First-principles data

Crystal & Space group & Functional & Remark & Formation energy referenced to the Cm phases of Y₃LuB₄ and Y₃LuGa₄ [meV per atom] \\
\hline
Y3LuGa2B2 & Cm & LAK & doubtful: it includes the strain energy of another functional's geometry & 206.1 \\